Task: estimate the HSE result for PbZnPt3Sb (Cm, monoclinic).
Answer: D(E) averaged from about 0.4 eV below to about 0.4 eV above E_F 0.298 states/eV per atom

Q: What does PET-MAD-S 1.6 (machine-learned potential) give for AgLiSr2P2 (Pmm2, orthorhombic)?
A: The lowest zone-center optical phonon frequency (negative if imaginary) is 50.51 cm^-1.

Q: What does Stillinger-Weber (force field) give for Si (silicon) (C2/m, monoclinic)?
A: The lowest zone-center optical phonon frequency (negative if imaginary) is 116.0 cm^-1.

Task: estimate the GW (G0W0 from HSE06) result for WLiAgO4 (I-4, tetragonal).
Answer: calculated band gap 5.01 eV

Q: What does optB88-vdW give for ZnRbP (P-6m2, hexagonal)?
A: The electron effective mass m* is 0.12 mₑ.

Task: estimate the GGA-PBEsol result for MgCu2SiTe4 (I-42m).
Answer: formation enthalpy -0.21 eV/atom

Q: What does PET-OMat-S (machine-learned potential) give for Bi2SnHg (P42/mmc, tetragonal) (remark: doubtful: it relaxed to a cell whose proportions differ from the given one's by over 8%)?
A: The G_VRH is 5.14 GPa, the Young's modulus (Voigt–Reuss–Hill average) is 14.86 GPa, the highest phonon frequency at q = 0 for the cell used in the calculation is 81.57 cm^-1, the energy difference ΔE with respect to the Fm-3m ordered configuration is 15.02 meV atom⁻¹, the polycrystalline Poisson's ratio ν (Hill average) is 0.446 and the longitudinal wave speed c_L in a polycrystal is 2.248 km s⁻¹.

Q: What does PBEsol+SOC give for AlFe6Ge (P-6m2, hexagonal) (spin-restricted)?
A: The D(E) averaged from about 0.2 eV below to about 0.2 eV above E_F is 2.410 states/eV per atom and the total energy with respect to the ferromagnetically initialised solution is 227.0 meV per Fe atom.